When an O atom (bonded to 1 In, 1 Ga and 1 Zn; 2.98 Å from the defect) at an O vacancy holding two H (charge +2; as one H on metal and a hydroxyl; the missing O was bonded to 2 In, 1 Ga and 1 Zn; nearest metals Zn at 2.0 Å, Ga at 2.1 Å, In at 2.6 Å, In at 2.7 Å and Ga at 3.3 Å) in amorphous InGaZnO4 of low density (4.75 g/cm³) is calculated with LAK on r2SCAN geometries (remark: such values missed their lab check; a learned potential made the glass; the sign means little, as η is near 1), the ¹⁷O NMR quadrupolar coupling parameter C_Q is 4.60 MHz.